| Compound | Space group | Case | Functional | Remark | Surface energy γ [J/m^2] |
|---|---|---|---|---|---|
| InGaB2As4 | P1 | (010) surface, 3.7 Å film | HISS | doubtful: it includes the strain energy of another functional's geometry | 0.50 |